First-principles data

compound  space group  experimental value  functional  remark  formation energy [eV/atom]
InAlPAs  I2₁2₁2₁  -  SevenNet-l3i5 (machine-learned potential)  -  -0.41
chalcopyrite AgAlS2  I-42d  -  PBE  -  -0.76
barium bismuth arsenide Ba₄BiAs  Cmcm  -  PBE  -  -0.81
2H-CaGe₂  -  -  PET-MAD-S 1.6 (machine-learned potential)  -  -0.56
Cd₄TeS₃  Pm3̄m  -  PET-OMat-S (machine-learned potential)  -  -0.38
sodium lithium gallium telluride NaLiGa₂Te₄  I4̄  -  SevenNet-l3i5 (machine-learned potential)  -  -0.60
Sc₂Se₂Te  R3m  -  LDA  doubtful: it includes the strain energy of another functional's geometry  -1.58
Cs2HgCl4  P21  -  PBEsol  -  -1.51
Cd₈SeSTe₆  Cm  -  r2SCAN+D4  doubtful: it includes the strain energy of another functional's geometry  -0.59
HfTeS2  P21/m  -  PBE+D3(BJ)  -  -1.19
Na₂K₂H₄SeS₃  Cm  -  PBEsol  doubtful: it includes the strain energy of another functional's geometry  -0.70
tetragonal WSi₂  I4/mmm  formation enthalpy -92 kJ/mol (MoSi2-type, C11b, 298 K)  rev-vdW-DF2  doubtful: it includes the strain energy of another functional's geometry  -0.22